At the rev-vdW-DF2 level, the lead oxide PbO (space group P4/nmm, #129) shows a density of 8.95 g/cm³ and an energy above competing phases of -192 meV/atom. As measured, PbO (P4/nmm) has a density of 9350 kg/m³ (red, 298 K).
According to r²SCAN+rVV10, the cesium silver tungsten bromide Cs2AgWBr6 (space group Fm-3m, #225) has a volume of 31.6 Å³ per atom.
At the PBEsol level, the Ti-V-Co compound TiVCo2 (space group P3m1, #156) shows a volume of 12.1 Å³ per atom.
At the r²SCAN+D3 level, Mg(ClO4)2·2H2O (space group C2/m, #12) shows a volume of 10.9 Å³ per atom.
At the r²SCAN+rVV10 level, CaBiO2Br (space group I4mm, #107) shows a density of 6.21 g/cm³ and an energy above competing phases of -67 meV/atom.
At the r²SCAN+D4 level, LiB3O5 (space group P1, #1) shows a magnetic moment of 0.00 μB per atom.
At the r²SCAN+U+rVV10 level, CrMoBr2Cl4 (space group Fdd2, #43) shows a magnetic moment of 0.75 μB per atom.
At the PBEsol level, the manganese uranium oxide MnU2O6 (space group Immm, #71) (remark: the magnetic order is undecided) shows a magnetic moment of 0.22 μB per atom.
At the PBE level, YHfNbO6 (space group P312) shows a density of 6.28 g/cm³, an energy above competing phases of 78 meV/atom and a cohesive energy of 7.23 eV/atom.
At the r²SCAN+rVV10 level, Y3AgRh2Te4 (space group I-42d) shows a magnetic moment of 0.00 μB per atom.
According to r2SCAN, Ca5SiAs2 (space group Cmcm, #63) has a magnetic moment of 0.00 μB per atom.
At the r²SCAN+rVV10 level, the sodium lithium scandium bromide NaLi2ScBr6 (space group C2, #5) shows a density of 3.56 g/cm³, an energy above competing phases of 4 meV/atom and a cohesive energy of 3.58 eV/atom.
At the r²SCAN+rVV10 level, the actinium sulfide Ac2S3 (space group Pnma, #62) shows a volume of 27.6 Å³ per atom.
According to r²SCAN+rVV10, the thallium nickel chloride TlNiCl3 (space group P6_3/mmc, #194) has a bulk modulus of 30 GPa.
According to r2SCAN, the lithium beryllium hydride LiBeH3 (space group C2/c, #15) has a calculated least direct gap of 5.44 eV.
At the PBE level, Na2H(OH) (space group P2/m, #10) shows a bulk modulus of 17 GPa.